Formula, Symmetry, System, Method, Density of states within about 0.4 eV of the Fermi level [states/eV per atom]
4H-Cu, "P63/mmc, no. 194", "Zn_Cu (site 1 of 2), 25% Zn doping", GGA-PBE, 0.286